Calculated properties

Aluminum on the germanium site (site 2 of 5) in monoclinic ordered Ge2.5Si0.5N4 (Pm) (on 1 of 10 sublattice sites) was studied in PBE+D3 (remark: doubtful), where its theoretical largest spacing between adjacent energy levels near the Fermi level equals 2.631 eV.